Computed values

PET-MAD-S 1.6+D3(BJ) (machine-learned potential) predicts that Cd3HgS2Te2 in P3m1 has a frequency of the lowest Γ-point optical mode (negative values denote imaginary frequencies) of 20.14 cm-1.
r²SCAN gives the (110) face of Fe₅O₈ in C2/m, No. 12 (9.5 Å film) a net spin moment of 1.54 μ_B/atom.
HSE06 predicts that a sheet of RhAlCl6 has an ionization energy of 8.15 eV.
OFR2 predicts that TiPdAu in I4mm, No. 107 has a computed band gap E_g of 0.00 eV.